Computed values

When Co3Ge4 (Pnma) is calculated with DFT (r2SCAN), the PDOS(E$_F$) of cobalt 3d orbitals per eV per atom of Co is 0.29, the PDOS(E$_F$) of germanium 4s orbitals per eV per atom of Ge is 0.019 and the PDOS(E$_F$) of germanium 4p orbitals per eV per atom of Ge is 0.072.
We ran DFT (r2SCAN) on HfFeZn2 (Cmcm) and found that its PDOS(E$_F$) of hafnium 5d orbitals per eV per atom of Hf is 0.95, its PDOS(E$_F$) of iron 3d orbitals per eV per atom of Fe is 0.79 and its PDOS(E$_F$) of zinc 3d orbitals per eV per atom of Zn is 0.016.
We ran r2SCAN+rVV10 on CaLaBi (I4/mmm) and found that its PDOS(E$_F$) of calcium 3d orbitals per eV per atom of Ca is 0.24, its PDOS(E$_F$) of lanthanum 5d orbitals per eV per atom of La is 1.25, its PDOS(E$_F$) of lanthanum 4f orbitals per eV per atom of La is 0.14, its PDOS(E$_F$) of bismuth 6s orbitals per eV per atom of Bi is 0.004 and its PDOS(E$_F$) of bismuth 6p orbitals per eV per atom of Bi is 0.094.
When Mg$_3$Au$_2$ (I4/mmm) is calculated with DFT (r2SCAN), the PDOS(E$_F$) of gold 5d orbitals per eV per atom of Au is 0.042.
We ran DFT (r2SCAN) on Cu2AuZn (Pmm2) and found that its PDOS(E$_F$) of copper 3d orbitals per eV per atom of Cu is 0.090, its PDOS(E$_F$) of gold 5d orbitals per eV per atom of Au is 0.083 and its PDOS(E$_F$) of zinc 3d orbitals per eV per atom of Zn is 0.006.
When YZn$_3$ (Pnma) is calculated with DFT (r2SCAN), the PDOS(E$_F$) of yttrium 4d orbitals per eV per atom of Y is 0.98 and the PDOS(E$_F$) of zinc 3d orbitals per eV per atom of Zn is 0.010.
We ran DFT (r2SCAN) on CaScPt$_2$Ga$_2$ (P$\bar{3}$m1) and found that its PDOS(E$_F$) of calcium 3d orbitals per eV per atom of Ca is 0.30, its PDOS(E$_F$) of scandium 3d orbitals per eV per atom of Sc is 0.67, its PDOS(E$_F$) of platinum 5d orbitals per eV per atom of Pt is 0.26, its PDOS(E$_F$) of gallium 4s orbitals per eV per atom of Ga is 0.035 and its PDOS(E$_F$) of gallium 4p orbitals per eV per atom of Ga is 0.74.
We ran r2SCAN+rVV10 on Ho5Bi3 (Pnma) and found that its PDOS(E$_F$) of holmium 5d orbitals per eV per atom of Ho is 0.92, its PDOS(E$_F$) of bismuth 6s orbitals per eV per atom of Bi is 0.007 and its PDOS(E$_F$) of bismuth 6p orbitals per eV per atom of Bi is 0.085.